Simulation summary

ScIrGa4 in Cmcm by r²SCAN -> bare Drude plasma energy 4.68 eV, lowest principal unscreened plasma frequency 3.51 eV, lowest-energy plasmon 15.10 eV, plasmonic figure of merit −ε′/ε″ at 633 nm 0.05, solar absorptance of an opaque sample 38 %, visible light transmittance of a 10 nm film 18 %
SrMgPd₂In₄ in Amm2 by r²SCAN -> bare Drude plasma energy 4.65 eV, lowest principal unscreened plasma frequency 4.12 eV, lowest-energy plasmon 11.40 eV, plasmonic figure of merit −ε′/ε″ at 633 nm 0.42, solar absorptance of an opaque sample 35 %, visible light transmittance of a 10 nm film 25 %
ScPdSi₂ in Cmcm by r²SCAN -> bare Drude plasma energy 4.38 eV, lowest principal unscreened plasma frequency 2.70 eV, lowest-energy plasmon 17.53 eV, solar absorptance of an opaque sample 45 %, visible light transmittance of a 10 nm film 27 %, hyperbolic bandwidth 0.00 eV
Nb₂Co₃Ga in P6₃/mmc by r²SCAN -> bare Drude plasma energy 2.87 eV, lowest principal unscreened plasma frequency 2.41 eV, lowest-energy plasmon 19.23 eV, plasmonic figure of merit −ε′/ε″ at 633 nm 0.01, solar absorptance of an opaque sample 39 %, visible light transmittance of a 10 nm film 17 %
ZrRu₃Al₂ in P4/mmm by r²SCAN -> bare Drude plasma energy 5.82 eV, lowest principal unscreened plasma frequency 5.64 eV, lowest-energy plasmon 21.41 eV, solar absorptance of an opaque sample 45 %, visible light transmittance of a 10 nm film 32 %, hyperbolic bandwidth 0.00 eV
Au₅Al₄ in Immm by r²SCAN -> bare Drude plasma energy 5.67 eV, lowest principal unscreened plasma frequency 4.45 eV, lowest-energy plasmon 16.06 eV, plasmonic figure of merit −ε′/ε″ at 633 nm 0.50, solar absorptance of an opaque sample 29 %, visible light transmittance of a 10 nm film 16 %
Sc₂Mg in I4/mmm by r²SCAN -> bare Drude plasma energy 3.33 eV, lowest principal unscreened plasma frequency 2.64 eV, lowest-energy plasmon 12.37 eV, plasmonic figure of merit −ε′/ε″ at 633 nm 0.11, solar absorptance of an opaque sample 41 %, visible light transmittance of a 10 nm film 26 %
Hf₂TaIr in P4/mmm by r²SCAN -> bare Drude plasma energy 4.89 eV, lowest principal unscreened plasma frequency 3.19 eV, lowest-energy plasmon 19.50 eV, plasmonic figure of merit −ε′/ε″ at 633 nm 0.31, solar absorptance of an opaque sample 38 %, visible light transmittance of a 10 nm film 30 %